DFT results

* amorphous SiO₂ with 4.1 OH per 100 Å² of surface, reaction O-H* + HfCl4 → O-HfCl3* + HCl at a full inhibitor layer of (tert-butyl)(dimethylamino)dimethylsilane (bound by SiMe2(tBu)(NMe2) + H* → SiC6H15* + C2H7N; 2.1 per nm²), 1.45 nm² cell: r2SCAN+rVV10 (remark: one patch of a glass that a learned potential made; the slab has a lower form) reacting H–Cl bond distance at the saddle point 1.42 Å, reacting Hf–O bond distance at the saddle point 2.11 Å, reacting O–H bond distance at the saddle point 1.43 Å, reacting Hf–Cl bond distance at the saddle point 2.71 Å